## Y3NiAl3 [P-1]
vdW-DF-cx results
DOS near E_F (about ±0.4 eV): 0.851 states/eV per atom